DFT results

Task: estimate the r2SCAN result for La-substituted polar orthorhombic Hf₀.₅Zr₀.₅O₂ with La on 6.25% of cation sites, having compensating vacancies on 1.56% and uncompensated vacancies on 3.12% of its O sites (zero pressure, single Hf₁₅Zr₁₅La₂O₆₁ SQS realization, uniform (no nucleation or domain walls) switching through the tetragonal phase) (remark: not checked against measurements; the tetragonal structure is distorted).
Answer: energy of the reversed state relative to the start, with the dopants left in place 49.6 meV per formula unit and spontaneous polarization (half the charge switched along c) 42.4 μC/cm²

Task: estimate the r2SCAN+rVV10 result for polar orthorhombic HfO₂ (space group Pca2_1) with 6.25% of the cations replaced by Y and 3.12% by Mo (fully relaxed at zero stress, one Hf₂₉Y₂MoO₆₄ special quasirandom structure, uniform switching path that exchanges the polar and spacer layers) (remark: not checked against measurements).
Answer: energy of the reversed state relative to the start, with the dopants left in place 1.6 meV per formula unit and spontaneous polarization (half the charge switched along c) 53.5 μC/cm²

Q: What does PBEsol give for polar orthorhombic (Pca21) ZrO2 with Mg on 6.25% of the cation sites and Mo on 6.25% of the cation sites (stress-free, one quasi-random Zr28Mg2Mo2O64 cell, uniform polarization reversal with the polar and spacer layers swapping roles) (remark: not checked against measurements)?
A: The energy of the reversed state relative to the start, with the dopants left in place is 4.3 meV per formula unit and the spontaneous polarization (half the charge switched along c) is 53.1 μC/cm².